Calculated properties

Calculations on Cs2KCu2F7 [I4/mmm] with r2SCAN+U yield a maximum local spin magnetic moment μ_spin within a sphere of 0.80 μ_B.
Calculations on Li4RhHfO6 [C2] with r2SCAN meta-GGA yield a mean atomic volume of 9.4 Å^3/atom.